DFT results

formula & space group & case & functional & remark & result & experimental value \\
\hline
Hf₃Co₂Zn₃ & P6̄2m & (101̄0) surface, d_slab = 5.8 Å & PBEsol & - & electronic density of states near the Fermi level (within about 0.2 eV) 0.788 states/eV per atom & - \\
La₆GaSb₂ & P6̄2m & (101̄0) surface, d_slab = 7.4 Å & HSE06 & - & electronic density of states near the Fermi level (within about 0.2 eV) 1.464 states/eV per atom & - \\
YCuPb & P63mc & - & r2SCAN & - & electronic density of states near the Fermi level (within about 0.2 eV) 0.143 states/eV per atom & - \\
CaPd₂GeSi & I4mm & (100) surface, d_slab = 8.4 Å & r2SCAN & - & electronic density of states near the Fermi level (within about 0.2 eV) 0.533 states/eV per atom & - \\
TaPt & Pmma & - & rev-vdW-DF2 & - & electronic density of states near the Fermi level (within about 0.2 eV) 0.782 states/eV per atom; average Fermi velocity 4.053 10⁵ m/s & - \\
Ti₃Ru₂ & P4/mmm & (110) surface, d_slab = 4.3 Å & HSE12 & - & electronic density of states near the Fermi level (within about 0.2 eV) 0.469 states/eV per atom & - \\
CaZnSi & P63/mmc & (11-20) surface, 10.4 Å film & LDA & - & electronic density of states near the Fermi level (within about 0.2 eV) 0.284 states/eV per atom & - \\
MgLa3Al & Cmcm & (001) surface, 10.9 Å film & r2SCAN+D3(BJ)+SOC & - & electronic density of states near the Fermi level (within about 0.2 eV) 0.923 states/eV per atom & - \\
TiW₂NbO₈ & Imm2 & (010) surface, d_slab = 10.3 Å & PBEsol & - & electronic density of states near the Fermi level (within about 0.2 eV) 0.456 states/eV per atom & - \\
Co & R-3m & (0001) surface, 6.7 Å film & r2SCAN & - & electronic density of states near the Fermi level (within about 0.2 eV) 0.778 states/eV per atom; maximum spin magnetic moment on a single atom 2.110 μB & - \\
D019 WIr₃ & - & (101̄1) surface, d_slab = 16.1 Å & r2SCAN & - & electronic density of states near the Fermi level (within about 0.2 eV) 0.690 states/eV per atom & - \\
NiAuIn₂ & P3̄m1 & (112̄0) surface, d_slab = 8.3 Å & r2SCAN & - & electronic density of states near the Fermi level (within about 0.2 eV) 0.422 states/eV per atom & - \\
Ti4AlC2S & P-6m2 & (11-20) surface, 6.2 Å film & PBEsol & - & electronic density of states near the Fermi level (within about 0.2 eV) 0.577 states/eV per atom & - \\
Ta₄AuSiC₂ & P6̄m2 & - & r2SCAN+D3(BJ) & - & electronic density of states near the Fermi level (within about 0.2 eV) 0.382 states/eV per atom & - \\
AgIn₄ & I4/mmm & (110) surface, d_slab = 7.0 Å & WC & doubtful & electronic density of states near the Fermi level (within about 0.2 eV) 0.453 states/eV per atom & - \\
Ru₃Ga₂Al & - & (010)-oriented film, ≈13-Å-thick layer, film plane {110} in the underlying cubic frame, outermost Ga exchanged for In & BLYP & - & electronic density of states near the Fermi level (within about 0.2 eV) 0.974 states/eV per atom & - \\
Ti₂WB₂ & P4/mbm & - & PBEsol & - & electronic density of states near the Fermi level (within about 0.2 eV) 0.462 states/eV per atom; shear modulus (VRH average) 178.2 GPa; Young's modulus (Voigt–Reuss–Hill average) 430.4 GPa; C11 506.4 GPa; C12 128.3 GPa; C13 130.6 GPa & - \\
Ti3FeRh2 & P4/mmm & (110) surface, 8.2 Å film & r2SCAN+rVV10 & - & electronic density of states near the Fermi level (within about 0.2 eV) 0.768 states/eV per atom & - \\
YIr₂P₂ & P4/nmm & (100) surface, d_slab = 6.1 Å & TASK & - & electronic density of states near the Fermi level (within about 0.2 eV) 0.425 states/eV per atom & - \\
Ti₃In₃Al₂ & P6̄2m & (101̄0) surface, d_slab = 19.2 Å & HSE06 & - & electronic density of states near the Fermi level (within about 0.2 eV) 0.370 states/eV per atom & - \\
Ta₅W & Cmmm & (010) surface, d_slab = 6.9 Å & r2SCAN+SOC & - & electronic density of states near the Fermi level (within about 0.2 eV) 1.208 states/eV per atom & - \\
Ni₇Si₃ & C2/m & - & BEEF-vdW & - & electronic density of states near the Fermi level (within about 0.2 eV) 0.534 states/eV per atom & - \\
LaScCu₄ & P6/mmm & (101̄0) surface, d_slab = 14.6 Å & HISS & - & electronic density of states near the Fermi level (within about 0.2 eV) 0.477 states/eV per atom & - \\
Sr₂FeO₃ & Immm & - & MVS & - & electronic density of states near the Fermi level (within about 0.2 eV) 0.129 states/eV per atom; spin polarisation in the vicinity of the Fermi level -66.83 %; maximum spin magnetic moment on a single atom 3.701 μB & Sr2FeO3 (phase not stated): ordered moment = 3.1 μB (for Fe) \\